Calculated properties

1. diamond (C), Cr<sub>C</sub>, net spin 2 μB at charge 0 and 1 μB at charge -1: DFT (r2SCAN) (remark: such energies were too low in their lab check) vertical emission energy if radiative (electron capture at charge 0) 0.69 eV, vertical photoionization energy (electron release from charge -1) 0.75 eV, vertical emission energy if radiative (hole capture at charge -1) 3.61 eV, vertical photoionization energy (hole release from charge 0) 3.67 eV
2. Si-I, complex of interstitial vanadium and an Au substitutional, net spin 1 μB at charge +1 and 2 μB at charge 0: hybrid DFT (HSE06) (remark: may be a broken-symmetry spin state; such energies were too low in their lab check) vertical emission energy if radiative (electron capture at charge +1) 0.79 eV, vertical photoionization energy (electron release from charge 0) 0.95 eV, vertical emission energy if radiative (hole capture at charge 0) 0.19 eV, vertical photoionization energy (hole release from charge +1) 0.35 eV
3. corundum (Al<sub>2</sub>O<sub>3</sub>), C<sub>O</sub>, net spin 0 μB at charge +2 and 1 μB at charge +1: hybrid DFT (HSE06) (remark: it has rearranged away from the named sites; a lower electronic state was found; one charge is never the lowest (negative U); such energies were too low in their lab check) vertical emission energy if radiative (electron capture at charge +2) 0.82 eV, vertical photoionization energy (electron release from charge +1) 7.51 eV, vertical emission energy if radiative (hole capture at charge +1) 0.60 eV, vertical photoionization energy (hole release from charge +2) 7.30 eV
4. zinc-blende GaAs [F-43m], H<sub>i</sub>-As<sub>Ga</sub> pair, net spin 0 μB at charge +1 and 1 μB at charge 0, in a metastable form at charge +1: hybrid DFT (HSE06) (remark: one charge is never the lowest (negative U); such energies were too low in their lab check) vertical emission energy if radiative (electron capture at charge +1) 0.57 eV, vertical photoionization energy (electron release from charge 0) 0.82 eV, vertical emission energy if radiative (hole capture at charge 0) 0.53 eV, vertical photoionization energy (hole release from charge +1) 0.78 eV
5. A-type La<sub>2</sub>O<sub>3</sub>, N<sub>O</sub>, net spin 1 μB at charge 0 and 0 μB at charge -1: DD-r2SCAN (remark: the host also self-traps holes; such values missed their lab check) vertical emission energy if radiative (hole capture at charge -1) 2.01 eV, vertical photoionization energy (hole release from charge 0) 3.80 eV
6. m-HfO<sub>2</sub>, Lu<sub>Hf</sub>-In<sub>Hf</sub> pair, net spin 1 μB at charge -1 and 0 μB at charge -2, in a metastable form at charge -2: HISS (remark: one charge is never the lowest (negative U); the pair isn't bound at some charges; such values missed their lab check) vertical emission energy if radiative (electron capture at charge -1) 3.60 eV, vertical photoionization energy (electron release from charge -2) 6.35 eV
7. 4H-SiC [P6<sub>3</sub>mc], C<sub>i</sub>-S<sub>C</sub> pair, on the quasi-cubic site of C, net spin 1 μB at charge +3 and 0 μB at charge +2, in a metastable form at charge +2: DD-r2SCAN (remark: the pair isn't bound at some charges; such values missed their lab check) vertical emission energy if radiative (electron capture at charge +3) 1.94 eV, vertical photoionization energy (electron release from charge +2) 3.49 eV, vertical photoionization energy (hole release from charge +3) 1.56 eV
8. alpha-GaN, N<sub>i</sub>-As<sub>N</sub> pair, net spin 1 μB at charge +2 and 0 μB at charge +1: hybrid DFT (HSE06) (remark: it has rearranged away from the named sites; one charge is never the lowest (negative U); the pair isn't bound at some charges; such energies were too low in their lab check) vertical emission energy if radiative (electron capture at charge +2) 1.40 eV, vertical photoionization energy (electron release from charge +1) 2.67 eV, vertical emission energy if radiative (hole capture at charge +1) 0.54 eV, vertical photoionization energy (hole release from charge +2) 1.81 eV